Q: What does DD-r²SCAN + one-dimensional multiphonon theory with HSE06 coupling give for B on the Be site (B_Be) in wurtzite beryllia [P6_3mc, #186] (total spin moment of 1 μB in the -2 charge state and 0 μB in the -3 charge state, with a metastable structure in the -2 charge state) (remark: one charge is never the lowest (negative U); one vibration describes it poorly; the repulsion is overstated; such values missed their lab check badly, and real capture can be far faster)?
A: The direct multiphonon electron capture cross-section at room temperature, charge state -2 is 1.1e-21 cm².

Task: estimate the r2SCAN meta-GGA result for interstitial F in V2N [P-31m] (most stable site, F next to 6 V and 8 N).
Answer: F vibrational energy ħω (lowest of three modes, frozen host lattice) 27 meV, energy quantum of the second-highest of the three localised fluorine vibrations with the host held fixed 27 meV and highest F vibrational frequency ħω in the rigid-lattice approximation 52 meV

Task: estimate the HSE06 hybrid DFT result for the Al-Sc pair (Al_Si–Sc_Si) in 4H-silicon carbide (4H polytype, charge -1, spin 1/2, on the hexagonal site of Si and the quasi-cubic site of Si, about Cs symmetry, nucleus: Al with 4 C at 1.95 to 1.99 Å, part of the defect, 1.99 Å from the atom with the most spin).
Answer: e²qQ/h of ²⁷Al 6.26 MHz, electric field gradient asymmetry parameter 0.26, spin-up minus spin-down electron count in the atom's Voronoi cell 0.007 electrons, s-projected spin magnetization within the atom's PAW sphere -0.003 electrons, local p-channel spin population (PAW-sphere projection) -0.001 electrons and d-orbital spin population in the atom's PAW sphere 0.008 electrons

Q: What does HSE06 on r²SCAN geometries give for an O atom (bonded to 3 Ga; 3.86 Å from the defect) at an O vacancy (charge 0; the missing O was bonded to 2 In and 2 Ga; nearest metals In at 2.0 Å, Ga at 2.0 Å, Ga at 2.4 Å, In at 2.9 Å and In at 3.4 Å) in amorphous In-Ga oxide (In:Ga = 1:1) (remark: such values missed their lab check; a learned potential made the glass)?
A: The ¹⁷O QCC (C_Q) is 5.05 MHz.

Q: What does rev-vdW-DF2 give for a single Ag adatom on hydroxylated monoclinic HfO2(-111), with 2.3 terminal OH and 2.3 bridging OH per nm² (not reacted with the substrate) (remark: the same calculation in r2SCAN+rVV10 missed its lab check)?
A: The adsorption energy relative to the isolated gas-phase atom (positive = exothermic) is 0.62 eV.

Q: What does LAK on r²SCAN geometries give for an H atom (neighbours Ga at 1.61 Å (which has 3 O), Zn at 1.92 Å (3 O); nearest O at 2.77 and 2.78 Å) at an O vacancy holding one H (charge 0; as H on metal; the missing O was bonded to 2 Ga and 1 Zn; nearest metals Ga at 1.7 Å, Zn at 2.0 Å, Ga at 2.9 Å, Zn at 3.0 Å and Zn at 3.3 Å) in amorphous Ga-Zn oxide (Ga:Zn = 1:5) (remark: not checked against measurements; a learned potential made the glass; it may ionize in a larger cell; this form is never the stable one in HSE06)?
A: The isotropic hyperfine coupling a_iso(¹H) is 19.6 MHz, the ¹H A-tensor principal value (smallest by absolute value) is 17.8 MHz, the A_mid(¹H) (hyperfine principal value of intermediate magnitude) is 18.0 MHz and the principal ¹H hyperfine coupling constant of greatest magnitude is 23.1 MHz.

Q: What does LDA on r²SCAN+rVV10 geometries give for a free-standing (110) film of 6 cation layers cut from rutile (P42/mnm) TiO2 (2×1 cell, bare, doped with 1 Ce for Ti per 38 Å² cell, dopants in the outermost cation layer) (remark: not checked against measurements)?
A: The solution energy (taking up fluorite CeO2 and giving off rutile TiO2) is 1.139 eV per Ce and the ΔE_vac(doped) − ΔE_vac(undoped) with ΔE_vac taken as dopant-side face minus far face is -1.66 eV.

Task: estimate the optB88-vdW//rev-vdW-DF2 result for the reaction Ti(CH3CH(CH2)O)(CH3CH(CH3)O)3* → Ti(CH3CH(CH3)O)3* + CH3CH(CH2)O* on Si/Ti-terminated C54-TiSi2(131) (axes a < b < c) (remark: the same calculation in rev-vdW-DF2 missed its lab check; the saddle has no imaginary mode on a rigid slab).
Answer: forward barrier E_a,fwd, referenced to the adsorbed reactant 0.06 eV

Task: estimate the transition-state theory on r²SCAN+rVV10 result for the reaction AsH3(g) → AsH2* + H* (dissociative adsorption; AsH2 goes to the In atom and H to the As atom) at two bonded surface atoms (bare In and bare As) on bare GaAs(110) surface (1.35 nm² supercell) (remark: this method missed its lab check on barriers).
Answer: lg(r/s⁻¹) per free surface site, gas → TS, 1 Torr, 400 °C -2.3, lg(r/s⁻¹) per free surface site, gas → TS, 1 Torr, 550 °C -1.3, lg(r/s⁻¹) per free surface site, gas → TS, 1 Torr, 700 °C -0.6, log₁₀ of the first-order rate constant for reaction from the adsorbed state, in s⁻¹, at 400 °C 3.5, log₁₀ of the first-order rate constant for reaction from the adsorbed state, in s⁻¹, at 550 °C 5.1 and log₁₀ of the first-order rate constant for reaction from the adsorbed state, in s⁻¹, at 700 °C 6.3

Q: What does HSE06-D3(BJ) on r²SCAN+rVV10 geometries give for a parallel-aligned GaS homobilayer with AbbA-BccB stacking order (at 2 GPa vertical pressure, sites listed from the bottom up, capitals for anions) (remark: not checked against measurements)?
A: The ΔV (top vacuum − bottom vacuum) is -15.3 mV.

Q: What does HSE06 hybrid DFT give for Sb on the La site (Sb_La) in hexagonal lanthana (total spin moment of 0 μB in the +2 charge state and 1 μB in the +1 charge state, with a metastable structure in the +1 charge state) (remark: one charge is never the lowest (negative U); such energies were too low in their lab check)?
A: The vertical emission energy for radiative electron capture at charge state +2 is 0.31 eV and the vertical excitation energy from the defect level to the CBM, initial charge state +1 is 4.39 eV.

Task: estimate the r²SCAN molecular dynamics result for the recoil ejection of SiBr from the surface of initially bare Si(100), with buckled dimers (p(2×2)), then modified (added HBr: 3.4 per nm²) (kick along the outward normal to the group SiBr as a whole, which has 3 Si-Si bonds to the surface and whose Si lies 2.07 Å below the highest atom, 1.18 nm² cell at 0 K, one trajectory after a recoil of 19.03 eV).
Answer: SiBr kinetic energy perpendicular to the surface at 72.39 fs 9.62 eV, SiBr kinetic energy perpendicular to the surface at 84.35 fs 8.93 eV, SiBr kinetic energy perpendicular to the surface at 96.89 fs 8.44 eV, SiBr kinetic energy perpendicular to the surface at 109.94 fs 8.07 eV and SiBr kinetic energy perpendicular to the surface at 123.14 fs 7.90 eV

Q: What does transition-state theory with Eckart tunneling on ωB97M-V//ωB97X-D3(BJ) give for the exchange reaction TaH(CH3)3Cl(g) + SiH4(g) → TaH2(CH3)3(g) + SiH3Cl(g) (remark: not checked against measurements)?
A: The common logarithm of the limiting high-pressure reaction probability per collision at 100 °C is -16.8, the common logarithm of the limiting high-pressure reaction probability per collision at 200 °C is -14.2, the common logarithm of the limiting high-pressure reaction probability per collision at 300 °C is -12.5 and the common logarithm of the limiting high-pressure reaction probability per collision at 400 °C is -11.3.

Task: estimate the r²SCAN+rVV10 result for a gain peak (mostly the C-H stretch of CH bonded to two O) in the infrared difference spectrum (after less before, reacting groups only, field normal to the surface, 20 cm-1 line width) of the step O-HfCl3* + HCOOH → O-HfCl2(O2CH)* + HCl (earlier: HfCl4 binds at O-H and loses Cl as HCl) on OH-terminated α-cristobalite SiO2(101) with 4.9 single Si-OH groups per nm² (1.6 nm² surface cell) (remark: not checked against measurements; the product may have lower forms).
Answer: IR intensity increase ΔI per cell, as one line of the same peak height 3.1 km/mol

Q: What does DFT (PBEsol) give for a 3-atom Fe cluster on Ti(0001) (lowest flat-lying form) (remark: the program warned about an electronic state; the slab's magnetism may be an artefact; its magnetic state differs between methods)?
A: The shortest Fe-Fe distance in the cluster is 2.44 Å, the distance to the nearest surface Ti atom is 2.24 Å, the cluster net spin magnetic moment from Hirshfeld analysis is 5.0 μ_B and the cluster adhesion energy referenced to the unrelaxed gas-phase cluster in its supported shape (positive means bound) is 10.36 eV.

Q: What does HSE06 hybrid DFT give for As on the O site (As_O) in α-aluminum oxide [R-3c, #167] (M_tot = 1 μ_B at q = 0, M_tot = 0 μ_B at q = -1) (remark: such energies were too low in their lab check)?
A: The vertical emission energy for radiative electron capture at charge state 0 is 2.30 eV, the vertical excitation energy from the defect level to the CBM, initial charge state -1 is 4.63 eV, the vertical emission energy for radiative hole capture at charge state -1 is 3.48 eV and the Franck-Condon photoionization energy for hole release from charge 0 is 5.82 eV.

Q: What does DFT (PBEsol) give for a 2-atom Ti cluster on Ag(111) (lowest form found, unreacted with the surface) (remark: the same calculation in r2SCAN+rVV10 missed its lab check)?
A: The energy gain per atom on clustering of isolated adatoms (positive if clustering is favourable) is 0.74 eV, the reaction energy for cluster(N) → cluster(N−1) + isolated adatom, all adsorbed is 1.49 eV, the formation energy per atom with respect to bulk metal is 1.99 eV and the mean adsorption energy per atom relative to free atoms (positive = exothermic) is 3.83 eV.

Task: estimate the LAK on r²SCAN geometries result for an O atom (bonded to 1 Ga and 3 Zn; 2.79 Å from the defect) at an O vacancy (charge +2; the missing O was bonded to 1 Ga and 3 Zn; nearest metals Ga at 1.8 Å, Zn at 2.0 Å, Zn at 2.3 Å, Zn at 2.5 Å and Ga at 2.9 Å) in a-InGaZnO (In:Ga:Zn = 1:1:4) (remark: such values missed their lab check; a learned potential made the glass).
Answer: ¹⁷O QCC (C_Q) -2.69 MHz

Task: estimate the HSE06 hybrid DFT result for the C-N pair (C_N–N_O) in sinoite (disilicon dinitride oxide) (ground-state structure at each charge state q) (remark: the supercell may bias an open shell's anisotropy; not checked against measurements).
Answer: ΔE_form at ε_vol = -1.5% (hydrostatic), q = -1, E_F at VBM 121 meV, ΔE_form at ε_vol = +1.5% (hydrostatic), q = -1, E_F at VBM -120 meV, change in defect formation energy at -2% biaxial strain in the (001) plane for charge state -1, with the Fermi level at the VBM 286 meV, change in defect formation energy at +2% biaxial strain in the (001) plane for charge state -1, with the Fermi level at the VBM -289 meV, strain-induced shift in formation energy for charge state q = -1 with E_F at the valence band maximum, uniaxial stress along [100], ε = -1% 76 meV and strain-induced shift in formation energy for charge state q = -1 with E_F at the valence band maximum, uniaxial stress along [100], ε = +1% -84 meV

Task: estimate the LAK on r²SCAN geometries result for an In atom (bonded to 6 O; 3.78 Å from the defect) at an O vacancy holding one H (charge +1; as H on metal; the missing O was bonded to 1 In and 2 Zn; nearest metals Zn at 1.9 Å, Zn at 2.0 Å, In at 2.1 Å, In at 3.3 Å and Ga at 3.4 Å) in amorphous In-Ga-Zn oxide (In:Ga:Zn = 3:1:2) (remark: such values missed their lab check, which had only other elements; a learned potential made the glass).
Answer: ¹¹⁵In quadrupolar coupling constant C_Q -254 MHz

Q: What does B3LYP-D4/C-PCM with no outer waters give for the neutral complex [Pb(C2H4NO2)2] in water (distorted seesaw, singlet, ligand bound by 2 amine N and 2 carboxyl O; ligand, in any protonation state: glycinate)?
A: The largest harmonic wavenumber is 3557 cm^-1.

Q: What does PBE0-D3(BJ)/SMD//B3LYP-D4 with 12 explicit outer waters give for the formation of [TaO(C6H8N3O2)(OH)2] from [TaO(OH)3(H2O)2] and C6H9N3O2 in aqueous solution with release of 3 H2O (ligand, in any protonation state: L-histidinate) (remark: not checked against measurements, and ωB97M-V/SMD's mean absolute error on binding constants is 2.5 log units)?
A: The log K at 25 °C is 2.2.

Q: What does r²SCAN-D4/SMD//B3LYP-D4 with no outer waters and a literature proton hydration energy give for the aqueous deprotonation reaction [Pd(C5H7O2)(H2O)2]⁺ → [Pd(C5H7O2)(OH)(H2O)] + H⁺ (ligand, in any protonation state: acetylacetonate) (remark: the same calculation in ωB97M-V/SMD missed its lab check; the method's mean absolute error on like measurements is 4.0 log units; a structure keeps a stray imaginary mode)?
A: The pKa (25 °C) is 4.3.

Task: estimate the RPBE//rev-vdW-DF2 result for the reaction CH3OH* → CH3* + OH* on Mo(110) precovered with 5.3 Cl per nm² (1.12 nm² cell) (remark: not checked against measurements; the layer rearranges into a higher form than its reference, and a lower one may exist).
Answer: energy change of the surface reaction, each species adsorbed on its own -0.86 eV